Simulation summary

1. TiV<sub>6</sub>Cr<sub>2</sub> [C2/m]: r2SCAN meta-GGA mean Bader effective charge Q<sub>B</sub> of Ti 0.93 e, mean Bader effective charge Q<sub>B</sub> of V 0.10 e, mean Bader effective charge Q<sub>B</sub> of Cr -0.77 e
2. HfV<sub>2</sub>Ga<sub>4</sub> [I4/mmm]: r2SCAN meta-GGA mean Bader effective charge Q<sub>B</sub> of Hf 1.43 e, mean Bader effective charge Q<sub>B</sub> of V 0.72 e, mean Bader effective charge Q<sub>B</sub> of Ga -0.72 e
3. Ag<sub>2</sub>Zn<sub>4</sub>Al<sub>5</sub> [Pbam]: r2SCAN meta-GGA mean Bader effective charge Q<sub>B</sub> of Ag -0.90 e, mean Bader effective charge Q<sub>B</sub> of Zn -0.42 e, mean Bader effective charge Q<sub>B</sub> of Al 0.70 e
4. Co<sub>5</sub>Al [C2/m]: r2SCAN meta-GGA mean Bader effective charge Q<sub>B</sub> of Co -0.37 e, mean Bader effective charge Q<sub>B</sub> of Al 1.86 e